Computed values

Task: estimate the DFT (PBEsol) result for orthorhombic HfNbMo (space group Imma).
Answer: computed electronic band gap 0.00 eV

Q: What does HISS give for rhombohedral In₂Al₅As₄Bi₃ (space group R3m) (+1.6% uniaxial strain along [1-100], other dimensions held)?
A: The computed electronic band gap is 0.00 eV.

Q: What does DFT (PBEsol) give for NiAs-type CrTe (space group P6₃/mmc)?
A: The lowest optical-branch frequency at the BZ center (negative for an imaginary mode) is 126.7 cm-1.

Task: estimate the MACE-MPA-0 (machine-learned potential) result for tetragonal Ba₄Sc₄AsP₃ (space group I4mm).
Answer: bulk modulus B 35 GPa

Task: estimate the hybrid DFT (HSE06) result for orthorhombic CuBiZrS₄ (space group Imma).
Answer: computed electronic band gap 0.99 eV

Task: estimate the PET-OMat-S (machine-learned potential) result for monoclinic Ca₂SiSe₂S₂ (space group Cc).
Answer: transverse acoustic velocity v_T in polycrystalline form 2.338 km/s and Debye temperature derived from elastic moduli 264.9 K

Task: estimate the r2SCAN+D3(BJ) result for monoclinic Sc₂In₃AlN₆ (space group C2/m).
Answer: cell volume per atom 11.4 Å³/atom

Q: What does PET-OMat-S (machine-learned potential) give for Heusler CrFe2Ga (space group Fm-3m) (remark: without LO-TO splitting)?
A: The highest phonon wavenumber at q = 0 (without LO–TO splitting) is 272 cm-1.

Q: What does hybrid DFT (HSE06) give for tetragonal FeAuNi (space group I4mm)?
A: The net magnetization is 1.37 μ_B/atom.

Task: estimate the rev-vdW-DF2 result for hexagonal TiNbAl (space group P6₃/mmc).
Answer: single-crystal elastic constant C33 304.7 GPa, single-crystal elastic constant C44 60.64 GPa, isotropic Poisson ratio (VRH) 0.272, longitudinal sound velocity v_l (polycrystalline) 6.588 km/s, transverse acoustic velocity v_T in polycrystalline form 3.686 km/s and Debye temperature derived from elastic moduli 477.6 K

Q: What does r2SCAN+D3(BJ)-ATM give for rhombohedral BiSb₃SeTe₅ (space group R3m)?
A: The m_e* is 0.12 m_0.

Task: estimate the DFT (PBEsol) result for monoclinic Ti₂Mo₂C₃ (space group C2/m) (+0.75% biaxial strain in the (001) plane).
Answer: lowest optical-branch frequency at the BZ center (negative for an imaginary mode) 187.4 cm-1

Task: estimate the r2SCAN+D3(BJ)-ATM result for rhombohedral RbLi₂InBr₆ (space group R3̄).
Answer: static dielectric constant ε_0 6.8

Task: estimate the hybrid DFT (HSE06) result for hexagonal ScSeH (space group P6̄m2).
Answer: cell volume per atom 13.8 Å³/atom

Task: estimate the r2SCAN+D3(BJ) result for trigonal HfTiPtSe₆ (space group P3m1) (remark: without LO-TO splitting).
Answer: highest phonon wavenumber at q = 0 (without LO–TO splitting) 287 cm-1

Task: estimate the DFT (PBEsol) result for hexagonal HfRuC (space group P6̄2m).
Answer: single-crystal elastic constant C33 451.6 GPa, single-crystal elastic constant C44 158.6 GPa, isotropic Poisson ratio (VRH) 0.277, longitudinal sound velocity v_l (polycrystalline) 5.966 km/s, transverse acoustic velocity v_T in polycrystalline form 3.315 km/s and Debye temperature derived from elastic moduli 477.9 K